outward diffusion of F at the Si-terminated hexagonal MoSi2(10-11) surface, the most weakly bound atom of an adsorbed layer of 9.8 F atoms/nm² (7 per cell), with the others left on the surface, from its most stable site 2.15 to 4.3 Å deep to that up to 2.15 Å deep by BEEF-vdW on rescaled rev-vdW-DF2 geometries (remark: not checked against measurements; metastable, as a structure with a displaced host atom lies lower) → overall barrier (without zero-point energy) 0.57 eV